{"compound": "the reaction SiH2I2* → SiHI2* + H* on Si-terminated PtSi(011) (axes b < a < c) precovered with 5.1 F per nm²", "system": "1.58 nm² cell", "method": "r2SCAN+rVV10//rev-vdW-DF2", "remark": "not checked against measurements; it may split as it lands", "reaction energy with each species adsorbed separately [eV]": -0.12}
{"compound": "the reaction SiHF3* → SiF3* + H* on Si-terminated HfSi(210) (axes b < c < a)", "method": "optB88-vdW//rev-vdW-DF2", "remark": "not checked against measurements", "reaction energy with each species adsorbed separately [eV]": -0.06}
{"compound": "breakdown of CHCHCCCH already adsorbed on Co/Si-terminated CoSi2(110) into C2H2* and CHCC*", "method": "RPBE//rev-vdW-DF2", "remark": "not checked against measurements; the surface itself rearranges", "reaction energy with each species adsorbed separately [eV]": 0.23}
{"compound": "Ge(110) surface with H termination", "system": "reaction H* + H* → H2(g) (recombinative desorption) at two top atoms that face each other across a trough (Ge-H and Sn-H), 1.36 nm² supercell", "method": "RPBE//r2SCAN+rVV10", "remark": "not checked against measurements", "energy of reaction to the separated products [eV]": 0.75, "ΔE_rxn (adsorbed products, before desorption) [eV]": 0.78, "E_des of the gaseous product [eV]": -0.03}